Calculated properties

At the DFT-PBEsol level, Hf2N2S (P-3m1, trigonal) shows a formation enthalpy of -1.9 eV per atom.

According to DFT-HSE06, ScCu2Si2 (I4/mmm, tetragonal) (remark: doubtful: it includes the strain energy of another functional's geometry) has a formation enthalpy of -0.5 eV per atom.